{"compound": "interface of In₀.₆₈₇₅Al₀.₃₁₂₅As₀.₇₅P₀.₂₅ with InP, strained to InP (001)", "method": "HSE06 + SOC", "CBO (InP relative to In₀.₆₈₇₅Al₀.₃₁₂₅As₀.₇₅P₀.₂₅) [eV]": -0.071, "VBO (In₀.₆₈₇₅Al₀.₃₁₂₅As₀.₇₅P₀.₂₅ relative to InP) [eV]": 0.219, "calculated bandgap of In₀.₆₈₇₅Al₀.₃₁₂₅As₀.₇₅P₀.₂₅ [eV]": 1.236, "calculated bandgap of InP [eV]": 1.384}
{"compound": "YSi₂(101̄0) (P6/mmm) on a Bi₂O₂Se(103) (I4/mmm) substrate", "method": "r2SCAN+rVV10", "closest atomic contact across the interface [Å]": 1.65, "interface dipole (ID) [eV]": 0.06}
{"compound": "film of ZnSe(110) (F4̄3m) on ZnGeAs₂(110) (I4̄2d)", "method": "r2SCAN+rVV10", "remark": "not checked against measurements", "VBO (ZnSe relative to ZnGeAs₂) [eV]": -0.89, "CBO (ZnSe relative to ZnGeAs₂) [eV]": 0.29}
{"compound": "HfO₂ with a Ba₃Au overlayer", "method": "r2SCAN with HSE06 band edges", "remark": "a learned potential made the glass; doubtful", "Schottky barrier height for holes [eV]": 4.616}
{"compound": "film of Pd(111) on MgWO₄(1̄11) (wolframite structure)", "method": "r2SCAN+rVV10", "remark": "this method failed a lab check: a work of adhesion's change between two substrates", "separation work [J/m^2]": 0.97, "work of adhesion W_ad (at most 2γ_metal) [J/m^2]": 0.97, "θ_c [degrees]": 119}
{"compound": "interface of In₀.₅Ga₀.₅As grown on (001) InP", "method": "r²SCAN", "VBO (In₀.₅Ga₀.₅As relative to InP) [eV]": 0.36, "CBO (In₀.₅Ga₀.₅As relative to InP) [eV]": -0.40}
{"compound": "interface of InP with ZnSTe (Te content 81.25%), strained to InP (110)", "method": "HSE06 + SOC", "VBO (InP relative to ZnS₀.₁₈₇₅Te₀.₈₁₂₅) [eV]": -0.299, "calculated bandgap of InP [eV]": 1.384, "calculated bandgap of ZnS₀.₁₈₇₅Te₀.₈₁₂₅ [eV]": 1.881}
{"compound": "Al₂O₃ with a crystalline Ta₃Hf overlayer, with 4.5 O/nm² at the interface", "method": "r²SCAN", "remark": "a learned potential made the glass; this method failed its lab check", "effective metal work function [eV]": 3.960}
{"compound": "Bi(0001) on Si3N4(10−10) (β-silicon nitride structure)", "method": "r2SCAN+rVV10", "interfacial separation [Å]": 2.21}
{"compound": "R-3 Ba2BiSbO6(01-12) on Pm-3m SrTiO3(100)", "method": "r2SCAN+rVV10", "closest atomic contact across the interface [Å]": 1.88}
{"compound": "interface of InGaSb (In content 25%) with InAlSb (In content 18.75%), strained to In₀.₁₈₇₅Al₀.₈₁₂₅Sb (001)", "method": "HSE06 + SOC", "CBO (In₀.₁₈₇₅Al₀.₈₁₂₅Sb relative to In₀.₂₅Ga₀.₇₅Sb) [eV]": 0.799, "VBO (In₀.₂₅Ga₀.₇₅Sb relative to In₀.₁₈₇₅Al₀.₈₁₂₅Sb) [eV]": 0.399, "calculated bandgap of In₀.₂₅Ga₀.₇₅Sb [eV]": 0.284, "calculated bandgap of In₀.₁₈₇₅Al₀.₈₁₂₅Sb [eV]": 1.482}
{"compound": "Y₀.₉Nb₀.₁O₁.₆ deposited on GaN", "method": "r2SCAN with hybrid band edges", "remark": "a learned potential made the glass; this method failed a lab check: barrier for electrons", "CBO (Y₀.₉Nb₀.₁O₁.₆ relative to GaN) [eV]": 1.251}
{"compound": "NbRu(101) (P4/mmm)/BaZnOS(110) (Cmcm) stack", "method": "r2SCAN+rVV10 with HSE06 band edges", "remark": "this method failed a lab check: a barrier's change between two metals on one substrate", "Schottky barrier height for electrons [eV]": 1.49, "Schottky barrier height for holes [eV]": 1.89}
{"compound": "TiSi₂(001) (Cmcm) on an AgAlSe₂(110) (I4̄2d) substrate", "method": "r2SCAN+rVV10", "closest atomic contact across the interface [Å]": 2.29, "interface dipole (ID) [eV]": -0.01}
{"compound": "Er₃Si₅ on top of β-Ga₂O₃(100)", "method": "r2SCAN with HSE06 band edges", "remark": "this method failed its lab check; 4f levels left out", "Schottky barrier height for electrons [eV]": 0.16, "Schottky barrier height for holes [eV]": 4.03}
{"compound": "Al₂O₃(0001) (R3̄c) on an Y₂SiO₅(111̄) (C2/c) substrate", "method": "r2SCAN+rVV10", "ideal work of separation (W_sep) [J/m^2]": 2.00, "closest atomic contact across the interface [Å]": 1.73, "interface dipole (ID) [eV]": 0.27}